Calculations on As3P (space group No. 166) with DFT (PBEsol) yield a lattice parameter a of 7.450 Å, a c of 9.810 Å, a calculated density of 5.403 g/cm³, a mean distance to the closest neighbouring atom of 2.412 Å and a smallest interatomic separation of 2.412 Å.
With DFT (PBEsol), we obtain for a sheet of InGaSSe a lattice parameter a of 3.790 Å, a mean distance to the closest neighbouring atom of 2.490 Å, a vertical height h between the lowest and highest atoms of 4.984 Å and an average distance from Se to its 3 nearest neighbors of 2.476 Å.
With PBE+D3(BJ), we obtain for ordered Hf0.5Zr0.5S2 (space group No. 10) a lattice parameter a of 5.735 Å, a b-axis length of 3.618 Å, a c of 6.262 Å, a calculated density of 5.087 g/cm³, a mean distance to the closest neighbouring atom of 2.539 Å and a lattice parameter β (conventional cell) of 90.03 °.
With DFT (PBEsol), we obtain for SnCSi (space group No. 156) a lattice parameter a of 3.640 Å, a c of 8.998 Å, a calculated density of 5.107 g/cm³, a mean distance to the closest neighbouring atom of 2.110 Å and a smallest interatomic separation of 1.896 Å.
With DFT (r2SCAN), we obtain for ordered TaSi0.5Ge0.5 (space group No. 25) a lattice parameter a of 3.249 Å, a b-axis length of 4.018 Å and a c of 5.000 Å.
With DFT (PBEsol), we obtain for zirconium substituting for scandium (site 1 of 2) in hexagonal MnScO3 (1 in every 6 substituted) a lattice parameter a of 5.835 Å, a c of 11.15 Å, a mean dopant–neighbour distance over the 7 closest atoms of 2.151 Å and a volume change per atom of 1.212 %.
With DFT (PBEsol), we obtain for Nb2Ta2TiN5 (space group No. 139) a lattice parameter a of 3.068 Å and a c of 21.83 Å.
Calculations on ordered TiPtGe0.5Si0.5 (space group No. 160) with DFT (PBEsol) yield a lattice parameter a of 4.155 Å, a c of 20.38 Å, a calculated density of 9.589 g/cm³, a mean distance to the closest neighbouring atom of 2.524 Å and a smallest interatomic separation of 2.505 Å.
With DFT (PBEsol), we obtain for Zn2Ga3AlO8 (space group R-3m) a lattice parameter a of 5.878 Å and a c of 14.28 Å.
With DFT (r2SCAN), we obtain for Nb2HfSr3O9 (space group No. 65) a lattice parameter a of 5.751 Å, a b-axis length of 17.23 Å, a c of 4.054 Å, a calculated density of 6.375 g/cm³, a mean distance to the closest neighbouring atom of 2.190 Å and an average distance from Nb to its 6 nearest neighbors of 2.023 Å.
With DFT (PBE), we obtain for BeHgCdTe3 (space group No. 156) a lattice parameter a of 4.467 Å, a c of 11.07 Å, a calculated density of 6.117 g/cm³, a mean distance to the closest neighbouring atom of 2.663 Å and a smallest interatomic separation of 2.424 Å.
Calculations on iron substituting for cobalt (site 3 of 3) in NiCo3B2 (space group No. 65) (1 in every 18 substituted) with DFT (PBEsol) yield a lattice parameter a of 4.173 Å, a b-axis length of 6.974 Å, a c of 6.940 Å, a mean dopant–neighbour distance over the 15 closest atoms of 2.436 Å and a volume change per atom of 0.172 %.
Calculations on InCuAgPt (space group No. 47) with DFT (r2SCAN) yield a lattice parameter a of 3.923 Å, a b-axis length of 3.950 Å and a c of 4.162 Å.
With DFT (PBEsol), we obtain for germanium substituting for gallium (site 3 of 3) in ordered Ga0.6Al0.4As0.8Sb0.2 (space group No. 8) (1 in every 9 substituted) a lattice parameter a of 7.135 Å, a b-axis length of 4.115 Å, a c of 16.77 Å, a mean dopant–neighbour distance over the 4 closest atoms of 2.520 Å and a volume change per atom of 0.656 %.
With DFT (PBE), we obtain for cobalt substituting for copper in lautite (CuAsS) (1 in every 8 substituted) a lattice parameter a of 11.44 Å, a b-axis length of 3.804 Å, a c of 5.442 Å, a mean dopant–neighbour distance over the 4 closest atoms of 2.247 Å and a volume change per atom of -0.885 %.
Calculations on a freestanding sheet of Bi2SnTe4 with DFT (PBEsol) yield a lattice parameter a of 4.363 Å and a vertical height h between the lowest and highest atoms of 11.16 Å.
Calculations on potassium substituting for barium in Zn2Ba (space group No. 74) (1 in every 8 substituted) with DFT (PBE) yield a lattice parameter a of 4.515 Å, a b-axis length of 7.789 Å, a c of 9.864 Å, a mean dopant–neighbour distance over the 18 closest atoms of 3.883 Å and a volume change per atom of 0.544 %.
Calculations on nitrogen substituting for oxygen in Pb2Ag5O6 (space group No. 162) (x_N = 16.7%) with DFT (r2SCAN) yield a lattice parameter a of 5.938 Å, a c of 6.408 Å, a mean dopant–neighbour distance over the 4 closest atoms of 2.163 Å and a volume change per atom of -1.661 %.
Calculations on tin substituting for antimony (site 2 of 2) in GeSb2Se2Te2 (space group No. 160) (1 in every 8 substituted) with rev-vdW-DF2 yield a lattice parameter a of 4.145 Å, a c of 40.00 Å, a mean dopant–neighbour distance over the 6 closest atoms of 3.030 Å and a volume change per atom of -0.513 %.
With DFT-LDA, we obtain for gallium substituting for silicon (10-fold site) in NiCoSi4 (space group No. 166) (1 in every 16 substituted) a lattice parameter a of 3.763 Å, a c of 18.44 Å, a mean dopant–neighbour distance over the 10 closest atoms of 2.527 Å and a volume change per atom of 0.874 %.
With DFT (PBEsol), we obtain for niobium substituting for hafnium (site 1 of 2) in ordered HfGe0.5Si0.5O4 (space group No. 82) (1 in every 4 substituted) a lattice parameter a of 4.779 Å, a c of 10.34 Å, a mean dopant–neighbour distance over the 8 closest atoms of 2.165 Å and a volume change per atom of -0.614 %.
Calculations on ordered K0.8Na0.2Cl (space group No. 87) with DFT (PBEsol) yield a lattice parameter a of 9.631 Å and a c of 6.135 Å.
Calculations on InGaAsSb (space group P3m1) with DFT (PBEsol) yield a lattice parameter a of 4.293 Å, a c of 7.150 Å, a calculated density of 5.547 g/cm³, a mean distance to the closest neighbouring atom of 2.609 Å and an average distance from Ga to its 4 nearest neighbors of 2.594 Å.
With DFT (r2SCAN), we obtain for Ga5InAs5Sb (space group No. 156) a lattice parameter a of 4.102 Å and a c of 20.37 Å.